Formula & Symmetry & Case & Method & Result \\
\hline
BGO & I$\bar{4}$3d & - & r2SCAN & bulk modulus 57 GPa \\
Zr4CuGe & I422 & (312) surface & r2SCAN & surface energy 1.8 J/m2 \\